Crystal & Symmetry & Case & Theory & Remark & Result \\
\hline
Ag3Te2 & P-421m & (001) surface, 15.4 Å film & r2SCAN+SOC & doubtful: it includes the strain energy of another functional's geometry & surface energy 0.3 J/m2 \\
trigonal In$_2$GaAl$_3$P$_6$ & P3m1 & silicon-for-indium substitution ($\mathrm{Si_{In}}$) (site 1 of 2), 1 in 6 & MACE-MPA-0+D3(BJ) (machine-learned potential) & - & substitution energy 0.0 eV \\